[r2SCAN-D4//ωB97X-D3(BJ)] loss of OAc from Mo(OAc)₃ to give Mo(OAc)₂ in the gas phase (remark: not checked against measurements): bond dissociation energy (BDE) at 0 K = 3.97 eV
[CCSD(T)//ωB97X-D3(BJ)] gas-phase EI fragmentation WOBr₄ + e⁻ → [WOBr₃]⁺ + Br + 2e⁻ (remark: not checked against measurements; some of this molecule's thresholds have a large triples correction): E_th (thermochemical, 0 K) = 9.81 eV